formula, system, theory, remark, quadrupole coupling C_Q of ⁶⁷Zn [MHz]
non-crystalline InGaZnO4 formed by cooling at 3 kelvin per picosecond, "Zn atom (bonded to 4 O; 3.57 Å from the defect) at an O vacancy (charge 0; the missing O was bonded to 2 In and 1 Zn; nearest metals Zn at 1.6 Å, In at 1.9 Å, In at 1.9 Å, Ga at 3.3 Å and Zn at 3.6 Å)", HSE06 on r²SCAN geometries, such values missed their lab check; a learned potential made the glass, -24.5